Simulation summary

When Hg₄CdO₅ (C2) is calculated with r²SCAN+rVV10, the ΔHf is -0.60 eV/atom.
When TlCrS2 (R3m) is calculated with HSE06+D3, the ΔHf is -0.93 eV/atom.
We ran r2SCAN meta-GGA on Mn₂Ni₃Pt₃ (R3̄m) and found that its ΔHf is -0.38 eV/atom.
When FeCoRhZn (F4̄3m) is calculated with r2SCAN meta-GGA, the ΔHf is -0.22 eV/atom.
We ran r²SCANh on Be₂GeSiN₄ (I4̄) and found that its ΔHf is -1.09 eV/atom.
When LaMnC (P4₂/nnm) is calculated with r2SCAN meta-GGA, the ΔHf is -0.18 eV/atom.
We ran DFT (PBE) on Rb₂LiLaH₅ (P4/nmm) and found that its ΔHf is -0.36 eV/atom.
When Ca₂Rh₃Si (R3̄m) is calculated with r2SCAN meta-GGA, the ΔHf is -0.74 eV/atom.
When LaPt3Cu2 (P6/mmm) is calculated with r2SCAN meta-GGA, the ΔHf is -0.75 eV/atom.
When Na3AgIn4S8 (R-3m) is calculated with DFT (PBE), the ΔHf is -0.74 eV/atom.
When Cs₂CaCoO₄ (Pmn2₁) is calculated with r²SCAN+U, the ΔHf is -1.79 eV/atom.
We ran r²SCAN+U on Sr₄Fe₃ZrO₁₂ (R3̄) and found that its ΔHf is -2.57 eV/atom.